Simulation summary

* La3Si3Sb (No. 187), neutral C interstitial defect, simulation box of 28 atoms: DFT-LDA electronic density of states near the Fermi level (within about 0.4 eV) 0.524 states/eV per atom
* A-type Y2O3 (P-3m1), (11-20) surface, 3.6 Å film: GGA-PBEsol electron affinity 1.75 eV; vs experiment: Y2O3 (Ia-3): electron affinity 1.84 eV
* Fe5PtNi4 (Pmmm): AM05 electronic density of states near the Fermi level (within about 0.2 eV) 0.650 states/eV per atom, spin polarization near the Fermi level -44.78 %, maximum local spin moment 2.708 μ_B
* (010)-oriented ZrTiSi2 surface (No. 26), slab thickness = 15.5 Å: optB88-vdW WF 4.04 eV
* NaLiNb2Br12 (No. 7), 2D form, 1-layer: PBE+D3(BJ) ionization potential 6.69 eV
* Y2Ru3Ni (No. 166), neutral vacancy on the Ni sublattice, simulation box of 24 atoms: GGA-PBEsol electronic density of states near the Fermi level (within about 0.4 eV) 0.868 states/eV per atom
* W2MoGe2Si4 (No. 42): GGA-PBEsol electronic density of states near the Fermi level (within about 0.2 eV) 0.110 states/eV per atom
* (11-20)-oriented GaAlP2 surface (No. 160), slab thickness = 5.8 Å: HSEsol ionization potential 6.04 eV